| crystal | space group | system | method | remark | highest optical phonon frequency at Γ [cm⁻¹] |
|---|---|---|---|---|---|
| Pt5Au | P4/mmm | (001) biaxial strain, ε = -1.2% | SevenNet-0 (machine-learned potential) | without LO-TO splitting | 125 |
| Pd6In3Hf2Ga | Cmmm | - | SevenNet-l3i5 (machine-learned potential) | without LO-TO splitting | 179 |
| B2NP | P3m1 | (10-10)-plane biaxial strain: +3%, cell clamped out of plane | N12 | without LO-TO splitting | 895 |
| TiTaC | R3m | - | SevenNet-l3i5 (machine-learned potential) | without LO-TO splitting | 593 |